[DFT (r2SCAN)] triclinic Al1 Ga7 O12 [#2], (001) slab, terminated by O over 2 Ga, O and 2 O: occupied surface-state energy referenced to the valence band top = 0.36 eV, direction-averaged surface stress (tensile positive) = 0.1 N/m
[DFT (r2SCAN)] cubic aluminum nitride [#225], (110) slab, terminated by AlN over AlN: occupied surface-state energy referenced to the valence band top = 0.78 eV, unoccupied surface-state depth (Ec − Ess) = 3.06 eV, direction-averaged surface stress (tensile positive) = 1.1 N/m